First-principles data

formula  symmetry  case  method  result
orthorhombic Ge<sub>11</sub>S<sub>2</sub>  Cmcm, No. 63  (010) surface  r2SCAN  ionization energy 5.23 eV
orthorhombic Sn<sub>2</sub>MgAg<sub>2</sub>Cl<sub>8</sub>  Pnn2, No. 34  -  r²SCAN+rVV10  volume 26.2 Å³ per atom
trigonal LuBaHO<sub>2</sub>  P3<sub>1</sub>, No. 144  -  r2SCAN  electronic permittivity by r2SCAN 4.17
tetragonal Sn<sub>3</sub>Pt<sub>2</sub>Zr  P-4m2, No. 115  -  HSE06  calculated band gap 0.00 eV
monoclinic VCu<sub>2</sub>AgO<sub>4</sub>  C2/c, No. 15  -  r2SCAN  density 5.73 g/cm³; energy above competing phases 42 meV/atom; cohesive energy 4.69 eV/atom
Ba3Y2O6  I4/mmm  -  r2SCAN  density 5.54 g/cm³; energy above competing phases 48 meV/atom; cohesive energy 6.09 eV/atom
cubic Mn<sub>4</sub>Cu<sub>3</sub>NaO<sub>12</sub>  Im-3, No. 204  (100) surface  r2SCAN  surface energy 1.29 J/m²
CsRbHf4Zr4N10  Pmma  -  r²SCAN+rVV10  bulk modulus 170 GPa
KSe4S5  P-1  -  r²SCAN+rVV10  magnetic moment 0.00 μB per atom
tetragonal Al<sub>2</sub>Au<sub>2</sub>Th  P4/nmm, No. 129  -  r2SCAN  bulk modulus 126 GPa
triclinic Rh<sub>6</sub>AlAg<sub>24</sub>GdF<sub>48</sub>  P1, No. 1  -  r2SCAN  volume 13.8 Å³ per atom
MgScInS4  Imma  (110) surface  r²SCAN+rVV10  surface energy 0.73 J/m²